Simulation summary

The (11-20) surface plane of LiBa2CuP2 (P-6m2) (thickness t = 8.6 Å) was studied in HSE06, where its γ_surf equals 0.7 J/m².
A Bi_Si center in HfWSi (Pnma) (1/8 substitution) was studied in PBEsol, where its substitution energy E_sub equals 3.8 eV.